With r2SCAN-D4//ωB97X-D3(BJ), we obtain for the gas-phase dissociative electron attachment e⁻ + HfCl3(Me-amd) → HfCl2(Me-amd) + Cl⁻ (Me-amd: N,N'-dimethylacetamidinato) (remark: not checked against measurements) a thermochemical threshold at 0 K of 1.62 eV.

Calculations on a Si self-interstitial in ZrSi in Cmcm with r2SCAN + transition-state theory with r2SCAN vibrations (remark: this method missed its lab check on diffusion in compounds) yield a log10 Dd ∥ c (defect diffusivity in cm²/s, T = 300 °C) of -17.8.

Calculations on the Zn–Lu pair (neutral atoms, isolated) (lowest-energy state found, separate α and β spatial orbitals) with scalar-relativistic r2SCAN yield a net number of unpaired electrons at 2.8 Å of 1.

With HSE, we obtain for a Ge-for-Ga substitution next to a Ga monovacancy in beta-Ga2O3 in C2/m (at the global minimum of its migration energy profile) (remark: not checked against measurements) a lowest principal elastic dipole moment at charge -2 and EF = Ev (positive sign: defect expands the lattice) of -13.5 eV, an intermediate principal value of the elastic dipole tensor (positive = expansive) for charge state -2, Fermi level at the VBM of 4.8 eV and a most positive principal value of the elastic dipole tensor for charge state -2, Fermi level pinned at the VBM (positive for an expansive defect) of 6.8 eV.

With rev-vdW-DF2, we obtain for NiCp adsorbed on Al/Ni-terminated NiAl(110) precovered with 3.7 I per nm² (supercell area of 1.64 nm²) (remark: this method missed its lab check on clean surfaces; the clean surface's cell may differ in width) a change in adsorption energy relative to the clean surface (positive = weaker binding) of -0.12 eV.

Calculations on an O atom (bonded to 2 In and 2 Ga; to 2 In, 1 Ga and 1 Zn without the defect; 3.61 Å from the defect) at interstitial H (charge -1; as H on metal; nearest metals Zn at 1.7 Å, In at 1.8 Å, Zn at 2.9 Å, Ga at 3.2 Å and In at 3.4 Å) in amorphous InGaZnO4 generated with a cooling rate of 270 K/ps with HSE06 on r2SCAN geometries (remark: such values missed their lab check; a learned potential made the glass; usually not the lowest form at this charge; includes a lasting rearrangement of the glass) yield an oxygen-17 quadrupolar coupling C_Q of 1.44 MHz.

Calculations on Si(OH)3–OSi(OH)3 + H3O⁺(aq) (Si–O acid hydrolysis, SiO2 cluster model) (plus 3 explicit H2O, etchant conc. 1 M, proceeding associatively on a path other than the lowest found) with r2SCAN-D4/SMD//B3LYP-D4 (remark: this method missed its lab check; probably too high, as the hydronium must stay beside the bond) yield a Gibbs free energy barrier at 25 °C (largest rise from the reactants or any preceding minimum) of 83.1 kJ mol⁻¹.

With r²SCAN, we obtain for an In atom (bonded to 5 O; 3.06 Å from the defect) at interstitial H (charge -1; as H on metal; nearest metals Zn at 1.6 Å, Zn at 1.7 Å, Ga at 2.3 Å, Zn at 2.8 Å and In at 3.1 Å) in amorphous phase of In-Ga-Zn-O with 1:3:6 cation stoichiometry (remark: not checked against measurements; a learned potential made the glass; usually not the lowest form at this charge; without the cell's charged background, about 0.2 eV higher per unit of positive charge; with the core hole its sign may differ) an In 1s binding energy shift without final-state effects, relative to the In average in the defect-free film of 0.18 eV and an initial-state contribution to the In 1s binding energy shift, referenced to the same atom with no defect present of -0.04 eV.

With B2GP-PLYP-D3(BJ)//ωB97X-D3(BJ), we obtain for the gas-phase ion-pair formation e⁻ + Hmmp → CH3OCH2C(CH3)2⁺ + OH⁻ + e⁻ (parent molecule: 1-methoxy-2-methyl-2-propanol) (remark: not checked against measurements) a thermochemical threshold at 0 K of 8.92 eV.

Calculations on gaseous GeHMe2 (name: hydridodimethylgermanium) with PBE0-D3(BJ)//ωB97X-D3(BJ) (remark: not checked against measurements) yield a VIE of 7.67 eV, an adiabatic ionization energy (AIE) of 6.74 eV, a vertical electron affinity EA_v of 0.49 eV, an adiabatic electron affinity Eea of 1.17 eV and a first VDE of the corresponding monoanion of 1.69 eV.

Calculations on the surface reaction CHCHCH* → CHCHC* + H* on the Ni-terminated δ-Ni2Si(100) surface (axes b < a < c) with harmonic transition-state theory on rev-vdW-DF2 (remark: this method missed its lab check on barriers) yield a decadic logarithm of the forward rate coefficient in s⁻¹ at 200 °C of 7.5, a decadic logarithm of the forward rate coefficient in s⁻¹ at 300 °C of 8.5, a decadic logarithm of the forward rate coefficient in s⁻¹ at 400 °C of 9.3 and a 300 °C reverse rate constant per site at unit coverages, log10(k/s⁻¹) of 9.4.

Calculations on MoO2Cl2 adsorbed on a full inhibitor layer of benzenethiol (bound by PhSH → C6H5* + S* + ½ H2; 2.0 per nm²), less one molecule per cell, on Mo(110) (clean surface) (surface cell area 1.54 nm²) with r2SCAN+rVV10 yield a shortest O–Mo distance between the molecule and the surface (O in the molecule, Mo in the surface) of 2.06 Å, a shortest Mo–Mo distance between the molecule and the surface of 2.53 Å, a height of the precursor Mo atom above the topmost heavy atom of the undisturbed layer of -0.5 Å and a Bader net charge of the adsorbate of -2.52 e.

Calculations on the gas-phase ligand exchange YCl3 + BH3 → YHCl2 + BH2Cl with collision-limit rate theory on r2SCAN-D4//ωB97X-D3(BJ) (remark: not checked against measurements; no saddle was found, and the real rate may be far lower; the pair may be trapped as a complex) yield an upper bound on log10 k_HPL at 100 °C (k in cm³/molecule/s) of -26.7, an upper bound on log10 k_HPL at 200 °C (k in cm³/molecule/s) of -22.7, an upper bound on log10 k_HPL at 300 °C (k in cm³/molecule/s) of -20.0 and an upper bound on log10 k_HPL at 400 °C (k in cm³/molecule/s) of -18.1.

With r2SCAN+rVV10 on rev-vdW-DF2 geometries, we obtain for an ordered monolayer of the phosphonic acid C8H19O3P (R-PO(OH)2 → RPO3* + H2, R = octyl) on bare Co(0001) (remark: not checked against measurements; a small difference, which magnifies errors) a ΔE_rxn per additional molecule for a coverage change from 3.17 to 3.81 nm⁻² (exothermic if negative) of -0.4 eV and a ΔE_rxn per additional molecule for a coverage change from 3.81 to 4.76 nm⁻² (exothermic if negative) of -6.3 eV.

With RPBE, we obtain for a Si dangling bond (backed by three Si, a centre of the Pb family) near the interface of SiO2 on Si(001) (model 2) (1.2 Å into the Si from interface 2, total charge 0, reaction: Si-H + H′2 → Si-H′ + HH′) (remark: one path at one site in one model; the same calculation in HSE06 missed its lab check) a back-reaction barrier, Eb,rev of 2.37 eV.

Calculations on the gas-phase ion-pair formation e⁻ + MgCl(NCO) → Mg(NCO)⁺ + Cl⁻ + e⁻ with r2SCAN-D4//ωB97X-D3(BJ) (remark: not checked against measurements) yield a thermochemical threshold at 0 K of 8.96 eV.

Calculations on the Si-rich antiphase boundary on (0 0 1) with displacement vector 1/3[0 0 -1] in C11b MoSi2 with PBEsol + Landauer transport (remark: the same calculation in r2SCAN missed its lab check on pure metals' clean boundaries; sensitive to the cell, as the crystal has few channels) yield a resistance–area product (RA) of 2.49 fΩ m², a mean electron reflection probability of 25.8 % and an area-normalised Landauer conductance, G/A of 0.1034 ×10¹⁵ S/m².

With binary-encounter-Bethe (BEB) theory on Hartree-Fock orbitals with an ωB97M-V threshold, we obtain for gaseous SnMe3(SiH3) (name: trimethyl(silyl)tin) (remark: not checked against measurements) a 70 eV total electron ionisation (EI) cross-section of 17.3 Å², a 100 eV total electron ionisation (EI) cross-section of 16.4 Å², a 200 eV total electron ionisation (EI) cross-section of 12.4 Å², a 500 eV total electron ionisation (EI) cross-section of 6.99 Å² and a 1000 eV total electron ionisation (EI) cross-section of 4.17 Å².

With r2SCAN+rVV10, we obtain for hydroxylated monoclinic HfO2(-111), with 2.3 terminal OH and 2.3 bridging OH per nm², after replacing 4.6 OH per nm² by F (1.31 nm² cell) a N_broken (back bonds, per cell) of 0.0.

With r²SCAN, we obtain for an O interstitial in zinc-blende AlP (in the q = -2 charge state) an isotropic on-site force constant of O of 11.6 eV/Å².

Calculations on dissociative ionization of gaseous CHCl2I into CHCl2 + I⁺ + 2 e⁻ by electron impact with CCSD(T)//ωB97X-D3(BJ) yield a thermochemical threshold at 0 K of 12.11 eV.

With rev-vdW-DF2, we obtain for a bilayer of WSSe (Se-W-S from the bottom) on WSe2 sliding from AbA BaB to AbA CbC stacking (anion positions in capital letters, lowest plane first, strained to remove the lattice mismatch) (remark: not checked against measurements) an a-axis lattice constant of 3.265 Å, a change in the electrostatic potential jump, upper minus lower vacuum of 7.2 mV and a 2D ferroelectric polarization (half the magnitude of the out-of-plane dipole change per area on switching) of 0.032 pC/m.

Calculations on SiC in F-43m (under (111)[1-10] shear, all other stress components relaxed) with r²SCAN yield a Cauchy shear stress at 21% shear strain of 28.5 GPa, a Cauchy shear stress at 24.5% shear strain of 31.3 GPa, a Cauchy shear stress at 28% shear strain of 33.4 GPa, a Cauchy shear stress at 31.5% shear strain of 35.1 GPa, a Cauchy shear stress at 35% shear strain of 35.7 GPa and a Cauchy shear stress at 38.5% shear strain of 35.3 GPa.

Calculations on the etch step (*Si)SiBr3 + Br2(g) → *SiBr + SiBr4(g) (Br2 breaking the last Si-Si back bond) on H-terminated Si(111) with one H per top-layer Si atom (1.15 nm² supercell) with RPBE//r2SCAN+rVV10 (remark: not checked against measurements) yield an E_ads of the reactant prior to reaction (more negative = stronger binding) of 0.30 eV, a ΔE (separated reactants → separated products) of -2.64 eV, a reaction energy from the separated reactants to the adsorbed products, before desorption of -2.47 eV and a reaction energy of the product desorption step of -0.17 eV.